Ni (Fm-3m), bound vacancy–sulfur pair, ferromagnetic state, S–Ni coordination number 12 by PBEsol on rescaled RPBE geometries (remark: not checked against measurements) → binding energy of interstitial S to the vacancy (positive if they attract, without zero-point energy) 3.26 eV, binding energy of interstitial S to the vacancy (positive if they attract, with zero-point energy from RPBE) 3.32 eV
CoSi (cobalt silicide) (P213), S bound to the Si vacancy, S coordinated by 7 Co and 6 Si by r2SCAN+rVV10 on rescaled r2SCAN geometries (remark: not checked against measurements; the small cell strains the interstitial, raising its energy) → binding energy of interstitial S to the vacancy (positive if they attract, without zero-point energy) 7.65 eV, binding energy of interstitial S to the vacancy (positive if they attract, with zero-point energy from r2SCAN) 7.68 eV